compound; symmetry; system; theory; remark; result
V3SiC; Pnma, No. 62; -; r2SCAN; -; volume 11.4 Å³ per atom
YGaGe; P3m1, No. 156; neutral gallium-on-germanium antisite, supercell of 24 atoms; HSE06; -; density of states within about 0.4 eV of the Fermi energy 0.160 states/eV per atom
GeBi4Se7; P-3m1; Sn substituting for Bi (site 2 of 2), 1 in 12; rev-vdW-DF2; -; substitution energy 0.24 eV
ordered Hf0.5Zr1.5S3; C2/m, No. 12; carbon-on-sulfur substitution (site 2 of 2), site fraction 1/18; r2SCAN+SOC; doubtful: it includes the strain energy of another functional's geometry; substitution energy 2.57 eV
V2MnBr6; C2/m, No. 12; neutral bromine monovacancy (next to 1 Mn and 2 V), 27-atom cell, chemical potentials of the pure elements; rVV10; not the ground state; energy of formation 3.94 eV
Y6Si2SbTe3; P-1, No. 2; neutral tellurium monovacancy (site 2 of 2), 36-atom cell, chemical potentials of the pure elements; LDA; doubtful: it includes the strain energy of another functional's geometry; energy of formation 4.37 eV
YFe2AsP; Fmm2, No. 42; -; HSE06; -; density of states within about 0.4 eV of the Fermi energy 0.268 states/eV per atom
Ta2W2Ru; I4/mmm; neutral Ru-on-Ta antisite, 25-atom cell; PBEsol; -; density of states within about 0.4 eV of the Fermi energy 0.669 states/eV per atom
Sc5RhGa4 (101); P4/mmm, No. 123; film 12.9 angstroms in thickness; PBEsol; -; electron work function 3.53 eV
RuRhAl12; Amm2, No. 38; -; LDA; -; density of states within about 0.4 eV of the Fermi energy 0.330 states/eV per atom
tetradymite-type Sb2SeTe2; R-3m, No. 166; lutetium-on-antimony substitution, site fraction 1/14; rVV10; -; substitution energy -3.16 eV
MgScGa; Pnma, No. 62; -; PBEsol; -; heat of formation -0.41 eV atom⁻¹
Zr2Pd9Zn; P4/mmm, No. 123; tantalum-on-zirconium substitution, site fraction 1/4; r2SCAN; -; density of states within about 0.4 eV of the Fermi energy 0.390 states/eV per atom
Al4PAsSb2 (11-20); P3m1, No. 156; film 8.3 angstroms in thickness; r2SCAN; -; E_surf 0.57 J m-2
ScZr2Zn5 (100); I4/mmm, No. 139; film 8.9 angstroms in thickness; r2SCAN; -; density of states within about 0.2 eV of the Fermi energy 0.694 states/eV per atom
Ga3Al2PAs4; P1, No. 1; neutral aluminum monovacancy (next to 4 As), 30-atom cell, chemical potentials of the pure elements; PBEsol; doubtful; energy of formation 3.65 eV